bare GaAs(110), P atom (bonded to 3 H, and to Ga of the surface) of intact adsorbed PH3, coverage 0.74 per nm²; HSE06 ΔSCF on r2SCAN+rVV10 geometries (remark: not checked against measurements); P 2p3/2 binding energy shift relative to P bonded to 3 H in gas-phase PH3: -0.61 eV
a-SiO2 (4.1 OH/nm²), P atom (in ClP; bonded to Cl, and to 2 O of the surface) of the adsorbed product of the step O-H* + O-PCl2* → (O)2PCl* + HCl (earlier: PCl3 binds at O-H and loses Cl as HCl), coverage 0.69 per nm²; HSE06 ΔSCF on r2SCAN+rVV10 geometries (remark: not checked against measurements; one small patch, and a learned potential made the glass; the surface is metastable, as it has a lower form; the product may have lower forms); P 2p3/2 binding energy shift relative to P bonded to 3 Cl in gas-phase PCl3: -0.52 eV